r2SCAN gives the Si–F complex (Si$_\text{C}$–F$_\text{i}$) in 4H-silicon carbide (4H polytype, charge +1, Cs symmetry, atom: the defect's F, with 2 Si as neighbours) a bond angle Si-F-Si of 136 degrees.